The reaction TiCl4 → TiCl3* + Cl* at a full inhibitor layer of acetic acid (bound by AcOH → C2H3O2* + ½ H2; 7.6 per nm²), less one molecule per cell, on bare Ru(0001) (1.57 nm² cell, gas at 10 Pa) was studied in transition-state theory on optB88-vdW//r2SCAN+rVV10 (remark: not checked against measurements; an inhibitor lifts off the surface, over an unknown barrier; from a constrained structure, not a true saddle; includes a rearrangement of the surface; the top may be a constrained point on the way into the layer; with estimated vibrations), where its log10 of the rate constant from the adsorbed state in s⁻¹ at 250 °C equals 3.9. Within transition-state theory on ωB97M-V//r2SCAN+rVV10, the reaction O-H* + Ru(EtCp)(dmpd) → O-Ru(EtCp)* + Hdmpd (Ru(EtCp)(dmpd) = (2,4-dimethylpentadienyl)(ethylcyclopentadienyl)ruthenium) at a full inhibitor layer of (dimethylamino)trimethylsilane (bound by SiMe3(NMe2) + H* → SiC3H9* + C2H7N; 2.8 per nm²), less one molecule per cell, on amorphous SiO2 with 4.1 OH/nm² (A = 1.45 nm², P = 10 Pa) (remark: not checked against measurements; from a constrained structure, not a true saddle; one patch of a glass that a learned potential made; the slab has a lower form; the top may be a constrained point on the way into the layer; with estimated vibrations) is found to have a log10 of the net rate per site in s⁻¹ at 150 °C, ignoring competing reactions of -12.9, a log10 of the net rate per site in s⁻¹ at 250 °C, ignoring competing reactions of -10.9 and a log10 of the net rate per site in s⁻¹ at 350 °C, ignoring competing reactions of -9.4. Within HSE06-D3(BJ)//r2SCAN+rVV10, (cyclopentadienyl)trimethoxohafnium adsorbed on a full inhibitor layer of aniline (bound by aniline + OH* → C6H6N* + H2O; 4.2 per nm²), less one molecule per cell, on amorphous HfO2 with 6.7 OH per nm² (1.19 nm² cell) (remark: not checked against measurements; it binds more strongly between the inhibitors; one patch of a glass that a learned potential made) is found to have a molecular E_ads, negative for exothermic adsorption of -1.07 eV. The reaction Ru(acac)2(CO)2 → RuC12H14O6* (in which the surface's Si-N bond parts; Ru(acac)2(CO)2 = bis(acetylacetonato)dicarbonylruthenium) on amorphous Si3N4 with 4.3 NH2 and 4.3 NH per 100 Å² of surface (surface cell area 2.33 nm²) was studied in rev-vdW-DF2//r2SCAN+rVV10 (remark: not checked against measurements; its edge-sharing tetrahedra may be unusually reactive; one patch of a glass that a learned potential made; the slab has a lower form), where its reaction energy with the products still adsorbed, referenced to the separated reactants equals -0.65 eV.